DFT results

Formula & Symmetry & System & Functional & Density of states within about 0.2 eV of the Fermi level [states/eV per atom] \\
\hline
ordered Hf$_{0.5}$Zr$_{0.5}$As$_{0.5}$P$_{0.5}$(11$\bar{2}$0) surface & P$\bar{3}$m1, no. 164 & thickness t = 9.2 Å & HSE06 & 0.317 \\